{"compound": "intralayer Se interstitial in freestanding monolayer 2H-WSe2 under 2% biaxial compressive strain", "method": "r2SCAN+rVV10", "remark": "the same atoms are lower as another defect; not checked against measurements", "binding energy of the free neutral atom to the sheet (positive if bound) [eV]": -4.60}
{"compound": "Ti adatom on freestanding monolayer β-antimonene", "method": "HSE06", "remark": "not checked against measurements", "binding energy of the free neutral atom to the sheet (positive if bound) [eV]": 2.82}
{"compound": "adatom of O on free-standing monolayer WS2 (2H) under 2% biaxial compression", "method": "HSE06", "remark": "not checked against measurements", "binding energy of the free neutral atom to the sheet (positive if bound) [eV]": 2.86}
{"compound": "isolated oxygen adatom on an unsupported 2H-MoTe2 monolayer", "method": "r2SCAN+rVV10", "remark": "the same atoms are lower as another defect; not checked against measurements", "binding energy of the free neutral atom to the sheet (positive if bound) [eV]": 2.75}